Compound  Theory  Remark  Allen-Feldman thermal conductivity at 300 K [W/m-K]  Thermal diffusivity D at T = 300 K [mm²/s]
zinc zirconium gallium oxide glass (Zr/(Zn+Zr+Ga) = 0.28, Ga/(Zn+Zr+Ga) = 0.07)  r2SCAN+rVV10  a learned potential made the glass; this method failed its lab check; its conductivities tend to be low  0.899  0.333
hafnium lanthanum oxide glass (La/(Hf+La) = 0.08)  r2SCAN+rVV10  a learned potential made the glass; this method failed its lab check; its conductivities tend to be low  0.854  0.336
germanium titanium niobium hafnium oxide glass (Ti/(Ge+Ti+Nb+Hf) = 0.27, Nb/(Ge+Ti+Nb+Hf) = 0.19, Hf/(Ge+Ti+Nb+Hf) = 0.12)  r2SCAN+rVV10  a learned potential made the glass; this method failed its lab check; its conductivities tend to be low  0.740  0.336
Si–O glass (93 at.% Si and 7 at.% O, 2.376 g/cc)  r2SCAN+rVV10  a learned potential made the glass; this method failed its lab check; its conductivities tend to be low  0.731  0.425
amorphous Si65Al35 oxynitride with 53% N  r2SCAN+rVV10  a learned potential made the glass; this method failed its lab check; its conductivities tend to be low  1.24  0.595
hafnium scandium tantalum oxide glass (Sc/(Hf+Sc+Ta) = 0.14, Ta/(Hf+Sc+Ta) = 0.1)  r2SCAN+rVV10  a learned potential made the glass; this method failed its lab check; its conductivities tend to be low  0.866  0.341
zirconium tantalum oxide glass (Ta/(Zr+Ta) = 0.11)  r2SCAN+rVV10  a learned potential made the glass; this method failed its lab check; its conductivities tend to be low  1.00  0.396
tantalum aluminum titanium oxide glass (Al/(Ta+Al+Ti) = 0.29, Ti/(Ta+Al+Ti) = 0.17)  r2SCAN+rVV10  a learned potential made the glass; this method failed its lab check; its conductivities tend to be low  0.768  0.335
indium germanium zirconium oxide glass (Ge/(In+Ge+Zr) = 0.24, Zr/(In+Ge+Zr) = 0.06)  r2SCAN+rVV10  a learned potential made the glass; this method failed its lab check; its conductivities tend to be low  0.737  0.303
As–Te–Se–S glass (16 at.% As, 10 at.% Te, 48 at.% Se and 26 at.% S)  r2SCAN+rVV10  a learned potential made the glass; this method failed its lab check; its conductivities tend to be low  0.134  0.103
Ge–Te–Se glass (8 at.% Ge, 42 at.% Te and 50 at.% Se)  r2SCAN+rVV10  a learned potential made the glass; this method failed its lab check; its conductivities tend to be low  0.135  0.111